Cu₄CoBr₆F [Cm] / r2SCAN+U / magnetisation: 0.080 T / spin polarisation at Fermi level: 100 %
Sc₄Mg₃Ga [P4/mmm] / r²SCAN / Curie Weiss temperature: 46 K
MgSn [C2/m] / r²SCAN / mean Bader basin volume (Mg): 7.8 Å³ / mean Bader basin volume (Sn): 39.9 Å³
Y2Mo2O7 [I41/a] / r2SCAN+U / shear modulus: 92.4 GPa / Young's modulus: 239 GPa / Poisson ratio: 0.30 / density: 5.86 g/cm³ / hydrostatic bulk modulus: 195 GPa / universal anisotropy index: 0.02
Rh₃Si [I4/mcm] / r²SCAN / calculated band gap: 0.00 eV
NiPd₃Zn₂ [Cmmm] / r²SCAN / volume: 13.6 Å³ per atom
ScPtGaSi [C2/m] / r²SCAN / nearest neighbours (Si–Si): 2.42 Å / nearest neighbours (Pt–Si): 2.49 Å / nearest neighbours (Ga–Ga): 2.57 Å / nearest neighbours (Sc–Pt): 2.77 Å
Mg₁₂In₃Sn [P4/mmm] / r²SCAN / formation energy: -0.12 eV per atom